Computed values

A15 PtTi$_{3}$ was studied in DFT (r2SCAN) (remark: the magnetic order is undecided), where its highest magnetic moment on any atom equals 0.42 μ_B, its J$_{s}$ equals 0.09 T, its abs(P(E$_{F}$)) equals 3 % and its energy of the lowest non-ferromagnetic order relative to the ferromagnetic state equals -8 meV per magnetic atom.

Ge3Se4 (P21/c) was studied in optB86b-vdW, where its V/N equals 25.2 Å³/atom.

Mg$_{3}$Si$_{9}$B$_{36}$C (R3m) was studied in DFT (r2SCAN), where its magnetic moment per atom equals 0.00 μ_B/atom.

Ca5B4SeO14 (P4/mnc) was studied in hybrid DFT (HSE06), where its calculated E$_{g}$^dir equals 4.44 eV.

Within DFT (r2SCAN), Li$_{2}$GeTeO$_{6}$ (R3) (NSP calculation) is found to have a volumetric mass density of 5.50 g/cm^3 and an E$_{coh}$ of 4.32 eV per atom.

orthorhombic GeS (Pnma) was studied in AMSET (on r²SCAN's bands), where its electron mobility (μ$_{e}$) of the cell's absorber equals 138.9 cm² V⁻¹ s⁻¹ and its hole mobility in the cell equals 30.8 cm² V⁻¹ s⁻¹.

The (110) facet of RuGe$_{2}$ (C2/m) was studied in DFT (r2SCAN), where its surface energy equals 1.31 J m⁻².

Within DFT (r2SCAN), Al$_{2}$BeSiN$_{4}$ (I$\bar{4}$) is found to have a V/N of 9.4 Å³/atom.